SiO2 (amorphous, surface OH: 4.1 nm⁻²), band of the Si-O stretch of OH bonded to Si (the 2nd highest in wavenumber of 3 such; one mode per cell) at the reacting site after the step O-SiHCl2* + H2O → O-SiHCl(OH)* + HCl (earlier: SiHCl3 binds at O-H and loses Cl as HCl), 1.5 nm² cell by rev-vdW-DF2 (remark: not checked against measurements; one small patch, and a learned potential made the glass; the product may have lower forms) => IIR per cell (E ⊥ surface) 39 km/mol
hydroxylated monoclinic HfO2(-111), with 2.3 terminal OH and 2.3 bridging OH per nm², band of the Hf-O stretch of OH bonded to Hf (mixed with the torsion of OH bonded to Hf; 2 modes per cell) at the reacting site before the step O-H* + HfI4 → O-HfI3* + HI, 1.3 nm² cell by DFT-PBEsol (remark: not checked against measurements; less sure, as it couples to atoms that were held; rough, from few k-points) => in-plane IR intensity per cell (x + y) 90 km/mol
clean Si(111)-2×2 with adatoms, band of the scissor of SiH2 bonded to C and Si (one mode per cell) at the reacting site after the step SiH3CH3(g) → SiH2CH3* + H* (at an adatom and the nearest rest atom (bare Si and bare Si)), 1.5 nm² cell by r2SCAN+rVV10 (remark: not checked against measurements; this method's intensities are noisy on Si and Ge, and weak ones by twofold or more; the product may have lower forms) => IIR per cell (E ⊥ surface) 3.0 km/mol
Ge(100)-(2×1):H,OH (one of each per dimer, OH at the same end of every dimer in a row), band of the Ge-O stretch of OH bonded to Ge (2 modes per cell) at the reacting site before the step O-H* + Hf(NMe2)4 → O-Hf(NMe2)3* + HNMe2, 1.3 nm² cell by rev-vdW-DF2 (remark: not checked against measurements) => IIR per cell (E ⊥ surface) 46 km/mol
(0001) surface of β-Si3N4 bearing 6.0 NH2 and 6.0 NH per square nanometer, band of the antisymmetric N-H stretch of hydrogen-bonded NH2 bonded to N (mixed with the N-H stretch of NH bonded to Mo and N; one mode per cell) at the reacting site after the step N-MoF5* + N2H4 → N-MoF4(NHNH2)* + HF (earlier: MoF6 binds at N-H and loses F as HF; one surface proton had also moved), 1.5 nm² cell by DFT-PBEsol (remark: not checked against measurements; the product may have lower forms; rough, from few k-points) => in-plane IR intensity per cell (x + y) 120 km/mol
hydroxylated bixbyite In2O3(111) surface with 3.4 bridging OH/nm², band of the O-H stretch of weakly hydrogen-bonded OH bonded to three In (the lower in wavenumber of 2 such; one mode per cell) at the reacting site after the step O-H* + HfCl4 → O-HfCl3* + HCl, 1.8 nm² cell by DFT-PBEsol (remark: not checked against measurements; the product may have lower forms) => IIR per cell (E ⊥ surface) 220 km/mol